Computed values

gaseous TiCl3(OH), name: trichloro(hydroxo)titanium
functional: CCSD(T)//ωB97X-D3(BJ)
remark: not checked against measurements; a large triples correction
adiabatic electron affinity: 2.26 eV
anion vertical detachment energy: 2.83 eV

gaseous Ru(Me-amd)2, name: bis(N,N'-dimethylacetamidinato)ruthenium
functional: r2SCAN-D4//ωB97X-D3(BJ)
remark: not checked against measurements; the double hybrid and the other functionals disagree; more diffuse functions might bind the anion more
adiabatic electron affinity: 0.34 eV

gaseous Co(CO)(NO)(N2), name: carbonyl(dinitrogen)(nitrosyl)cobalt
functional: B2GP-PLYP-D3(BJ)//ωB97X-D3(BJ)
remark: not checked against measurements; the double hybrid and the other functionals disagree
adiabatic electron affinity: 0.57 eV

gaseous GaMe3(PH3), name: trimethyl(phosphine)gallium
functional: ωB97M-V//ωB97X-D3(BJ)
remark: not checked against measurements; the ion is at best metastable; a dipole-bound anion wouldn't show in this basis
adiabatic electron affinity: -0.27 eV

gaseous CF3CFC(O)CF(CF3)2
functional: ωB97M-V//ωB97X-D3(BJ)
remark: not checked against measurements
adiabatic electron affinity: 3.37 eV

gaseous CF3CHFCHF2, name: 1,1,1,2,3,3-hexafluoropropane
functional: B2GP-PLYP-D3(BJ)//ωB97X-D3(BJ)
remark: not checked against measurements
adiabatic electron affinity (the anion is much stretched): 0.09 eV
anion vertical detachment energy (the anion is much stretched): 3.18 eV

gaseous CoF2(NH2), name: amidodifluorocobalt
functional: r2SCAN-D4//ωB97X-D3(BJ)
remark: not checked against measurements; a structure keeps a stray imaginary mode
adiabatic electron affinity: 2.25 eV

gaseous SnH3(tBu), name: (tert-butyl)trihydridotin
functional: ωB97M-V//ωB97X-D3(BJ)
remark: not checked against measurements; the ion is at best metastable
adiabatic electron affinity: -0.43 eV
anion vertical detachment energy: 0.91 eV

gaseous Ir(MeCp)(chd), name: (1,3-cyclohexadiene)(methylcyclopentadienyl)iridium
functional: r2SCAN-D4//ωB97X-D3(BJ)
remark: not checked against measurements; the ion is at best metastable
adiabatic electron affinity (the anion is rearranged): -0.70 eV
anion vertical detachment energy (the anion is rearranged): 1.24 eV

gaseous ZnH(NEtMe), name: (ethylmethylamido)hydridozinc
functional: r2SCAN-D4//ωB97X-D3(BJ)
remark: not checked against measurements; the ion is at best metastable
adiabatic electron affinity: -0.16 eV
anion vertical detachment energy: 0.72 eV

gaseous CFCl2, name: dichlorofluoromethyl radical
functional: PBE0-D3(BJ)//ωB97X-D3(BJ)
remark: this method's mean absolute error is over its lab check's limit
adiabatic electron affinity: 1.84 eV

gaseous ZnMe(NMe2), name: (dimethylamido)(methyl)zinc
functional: ωB97M-V//ωB97X-D3(BJ)
remark: not checked against measurements; the ion is at best metastable
adiabatic electron affinity: -0.32 eV
anion vertical detachment energy: 0.56 eV